Within PBEsol, ZrTiPt₁₀P₂ (I4/mmm, No. 139) (on the lattice of TiAlPt10P2) is found to have a density of states within about 0.4 eV of the Fermi level of 0.477 states/eV per atom.
Within optB88-vdW, HfZrTi₂Si₈ (Pm, No. 6) (+1.6% biaxial strain in the (100) plane) is found to have a density of states within about 0.4 eV of the Fermi level of 0.299 states/eV per atom.
Within HSE06, LiCa₅Cd₅Sn (Imm2, No. 44) is found to have a density of states within about 0.4 eV of the Fermi level of 0.445 states/eV per atom.
Within HISS, Nb₃Cr₈Zn (P3m1, No. 156) is found to have a density of states within about 0.4 eV of the Fermi level of 0.530 states/eV per atom.
Within HSE06, Mn2Co3Si (P63/mmc) is found to have a density of states within about 0.4 eV of the Fermi level of 0.298 states/eV per atom, a spin polarisation near the Fermi level of -15.98 % and a largest spin moment on one atom of 4.129 μB.
Pt₃Ir₂Al (Cmmm, No. 65) was studied in LDA, where its density of states within about 0.4 eV of the Fermi level equals 1.009 states/eV per atom.
Cr₃Mo₃Si₂ (R-3, No. 148) (+2% uniaxial strain along [1-100], other dimensions held) was studied in r²SCAN, where its density of states within about 0.4 eV of the Fermi level equals 0.611 states/eV per atom, its energy relative to the unstrained cell equals 6.828 meV/atom and its uniaxial stress, positive in tension equals 8.346 GPa.
Within rev-vdW-DF2, 1T-VTe2 (P-3m1) (no spin) is found to have a density of states within about 0.4 eV of the Fermi level of 0.826 states/eV per atom and an energy relative to the ferromagnetic start of 15.84 meV per V atom.
Ti9Mn3CN2 (P-3m1) was studied in PBEsol, where its density of states within about 0.4 eV of the Fermi level equals 0.919 states/eV per atom, its spin polarisation near the Fermi level equals -11.10 % and its largest spin moment on one atom equals 3.064 μB.
Within PBEsol, BaSr₃Au₄Pb₄ (C2/m, No. 12) (on the lattice of BaSr3Au4Sn4) is found to have a density of states within about 0.4 eV of the Fermi level of 0.534 states/eV per atom.
Ba₅Ga₅Sn (P-6m2, No. 187) (+3.6% biaxial strain in the (0001) plane) was studied in LDA, where its density of states within about 0.4 eV of the Fermi level equals 0.429 states/eV per atom and its mean in-plane stress, positive in tension equals 1.619 GPa.
Within rev-vdW-DF2, TaNb₂MoS₈ (Pmm2, No. 25) (at 1 GPa) is found to have a density of states within about 0.4 eV of the Fermi level of 0.591 states/eV per atom.
Ta₃Y₂S₆ (R32, No. 155) (on the lattice of Ta3In2S6) was studied in OFR2, where its density of states within about 0.4 eV of the Fermi level equals 0.565 states/eV per atom.
Si₂CP₄ (Aea2, No. 41) was studied in LDA, where its density of states within about 0.4 eV of the Fermi level equals 0.126 states/eV per atom.
Mo₄Ru₂NiAl₉ (P4mm, No. 99) was studied in BEEF-vdW, where its density of states within about 0.4 eV of the Fermi level equals 0.546 states/eV per atom.
Within r²SCAN, Rh4Au2Ni5 (P-1) (on the lattice of Co2Rh4Ni5) is found to have a density of states within about 0.4 eV of the Fermi level of 1.108 states/eV per atom, a spin polarisation near the Fermi level of -27.91 % and a largest spin moment on one atom of 0.762 μB.
LuAu2 (Cmmm) (on the lattice of UAu2) was studied in rev-vdW-DF2, where its density of states within about 0.4 eV of the Fermi level equals 0.620 states/eV per atom.
Zr₄V₂Ge₅ (Ibam, No. 72) was studied in PBEsol, where its density of states within about 0.4 eV of the Fermi level equals 0.563 states/eV per atom.
CrV₂MoN₄ (P-3m1, No. 164) (P-3m1 order with 9% unlike pairs) was studied in v2-sregTM, where its density of states within about 0.4 eV of the Fermi level equals 0.474 states/eV per atom.
Within vdW-DF-cx, PdAg2Cu3Sn6 (P3m1) (+1% uniaxial strain along [0001]) is found to have a density of states within about 0.4 eV of the Fermi level of 0.366 states/eV per atom.
NbSe₂ (Pa-3, No. 205) was studied in LAK, where its density of states within about 0.4 eV of the Fermi level equals 1.007 states/eV per atom.
Within r²SCAN, SrMg₂Ir₄Si₄ (I-42m, No. 121) (-2% uniaxial strain along [100]) is found to have a density of states within about 0.4 eV of the Fermi level of 0.368 states/eV per atom, an energy relative to the unstrained cell of 4.172 meV/atom and a uniaxial stress, positive in tension of -3.740 GPa.
VTaS₄ (Pnc2, No. 30) was studied in HSE06, where its density of states within about 0.4 eV of the Fermi level equals 0.474 states/eV per atom.
TiRhCoTl (I-4m2, No. 119) was studied in vdW-DF-cx, where its density of states within about 0.4 eV of the Fermi level equals 0.698 states/eV per atom and its largest spin moment on one atom equals 1.005 μB.